DFT results

At the r²SCAN level, monoclinic PtFeSi2 (space group P21/c) shows a theoretical density of 9.59 g/cc, a cohesive energy of 5.38 eV per atom and a DOS(EF) of 0.073 per eV per atom.
According to r²SCAN+rVV10, monoclinic HfGaSbO6 (space group P21/c) has a theoretical density of 7.82 g/cc, an energy relative to competing phases of 25 meV atom⁻¹ and a cohesive energy of 5.80 eV per atom.
According to r²SCAN, Al2MgO4 spinel (space group Fd-3m) has a theoretical density of 3.58 g/cc, an energy relative to competing phases of -41 meV atom⁻¹ and a cohesive energy of 6.15 eV per atom. Experiment gives Al2MgO4 (Fd-3m) a density of 3.6 g/cm³ and a cohesive energy of 6.101 eV per atom.
According to r²SCAN, α-AlKH4 has a theoretical density of 1.28 g/cc, an energy relative to competing phases of -40 meV atom⁻¹ and a cohesive energy of 2.57 eV per atom. In the lab, AlKH4 (Pnma) shows a density of 1.24 g/cm³.
According to r²SCAN, tetragonal AlCo3 (space group P4/mmm) has a theoretical density of 7.43 g/cc, an energy relative to competing phases of 53 meV atom⁻¹, a cohesive energy of 4.66 eV per atom and a DOS(EF) of 0.71 per eV per atom.
According to r²SCAN+rVV10, rhombohedral TaInF8 (space group R-3m) has a theoretical density of 5.92 g/cc, an energy relative to competing phases of 142 meV atom⁻¹ and a cohesive energy of 4.89 eV per atom.
According to PBEsol, hexagonal VNbN2 (space group P63/mmc) has a theoretical density of 7.49 g/cc, an energy relative to competing phases of 150 meV atom⁻¹ and a DOS(EF) of 0.55 per eV per atom.
At the r²SCAN level, monoclinic Mg3La2N4 (space group C2/c) shows a theoretical density of 5.01 g/cc, an energy relative to competing phases of 100 meV atom⁻¹ and a cohesive energy of 4.66 eV per atom.
According to r²SCAN+rVV10, tetragonal La2GeS (space group P4/mmm) has a theoretical density of 5.69 g/cc, an energy relative to competing phases of 5 meV atom⁻¹, a cohesive energy of 5.65 eV per atom and a DOS(EF) of 0.23 per eV per atom.
At the r²SCAN+U level, monoclinic MoTiCrO6 (space group P21/c) shows a theoretical density of 5.15 g/cc and an energy relative to competing phases of 38 meV atom⁻¹.
According to r²SCAN+rVV10, cubic BiAuCa has a theoretical density of 9.15 g/cc, an energy relative to competing phases of -94 meV atom⁻¹, a cohesive energy of 3.65 eV per atom and a DOS(EF) of 0.09 per eV per atom.
At the r²SCAN+rVV10 level, trigonal InBi2Te3 (space group P-3m1) shows a theoretical density of 7.17 g/cc, an energy relative to competing phases of 4 meV atom⁻¹, a cohesive energy of 2.84 eV per atom and a DOS(EF) of 0.01 per eV per atom.
At the r²SCAN level, trigonal CoMn6Nb4Si (space group P-3m1) shows a theoretical density of 7.85 g/cc, a cohesive energy of 4.74 eV per atom and a DOS(EF) of 0.799 per eV per atom.
At the r²SCAN+rVV10 level, YZrAsS5 (space group Pna21) shows a theoretical density of 4.27 g/cc, an energy relative to competing phases of 57 meV atom⁻¹ and a cohesive energy of 5.05 eV per atom.
According to r²SCAN+U, tetragonal Ni5Cu2O8 (space group I4/m) has a theoretical density of 6.28 g/cc and an energy relative to competing phases of 27 meV atom⁻¹.
At the r²SCAN+rVV10 level, orthorhombic InCuBi2O6 (space group Pbam) shows a theoretical density of 8.36 g/cc, an energy relative to competing phases of 86 meV atom⁻¹, a cohesive energy of 4.15 eV per atom and a DOS(EF) of 0.13 per eV per atom.